Formula  Space group  Theory  DOS near E<sub>F</sub> (about ±0.4 eV) [states/eV per atom]
NbAl<sub>5</sub>C<sub>6</sub>  C2/m, monoclinic  optB88-vdW  0.484